Calculated properties

Q: What does revTPSS give for rhombohedral In4Ga3Sb3As4 in R3m, #160 (remark: doubtful: it includes the strain energy of another functional's geometry)?
A: The E_f is -0.1 eV/atom.

Q: What does r2SCAN give for Mg2Hg5STe6 in R3m?
A: The E_f is -0.4 eV/atom.

Task: estimate the PBEsol result for hexagonal Pd5In in P-62m, #189.
Answer: E_f -0.3 eV/atom

Q: What does LDA give for In2AlGaTe4 in Cm?
A: The E_f is -0.3 eV/atom.

Q: What does AM05 give for orthorhombic sodium tetrachloromercurate (Na2HgCl4) in Cmmm, #65 (remark: doubtful: it includes the strain energy of another functional's geometry)?
A: The E_f is -1.2 eV/atom.

Q: What does PET-OMat-S+D3(BJ) (machine-learned potential) give for rhombohedral ScBi3Se6 in R3m, #160?
A: The E_f is -0.7 eV/atom.

Task: estimate the PET-MAD-S 1.6 (machine-learned potential) result for rhombohedral KLaTe2 in R3m, #160.
Answer: E_f -1.8 eV/atom

Q: What does SOGGA give for wakefieldite (yttrium orthovanadate)?
A: The E_f is -3.1 eV/atom.

Task: estimate the r2SCAN result for tetragonal Ba2Bi2O5 in P4/mmm, #123.
Answer: E_f -2.0 eV/atom

Task: estimate the PBEsol result for tetragonal Sr2Rh2GeSi in P4mm, #99.
Answer: E_f -0.8 eV/atom

Q: What does PET-OMat-S (machine-learned potential) give for hexagonal Zn4TeS3 in P6_3mc, #186?
A: The E_f is -0.7 eV/atom.

Q: What does PET-OMat-S (machine-learned potential) give for tetragonal Ti4IrAg in P4/mmm, #123?
A: The E_f is -0.4 eV/atom.

Q: What does LDA give for tetragonal NaAlSnTe4 in I-4, #82?
A: The E_f is -0.4 eV/atom.

Q: What does HSE06 give for YSc3In2N6 in P3m1?
A: The E_f is -1.2 eV/atom.

Task: estimate the PET-OMat-S (machine-learned potential) result for tetragonal YTiHfIr2 in I-4m2, #119.
Answer: E_f -0.8 eV/atom

Q: What does r2SCAN+D3(BJ)-ATM give for trigonal K3LuTa2O8 in P-3m1, #164?
A: The E_f is -2.9 eV/atom.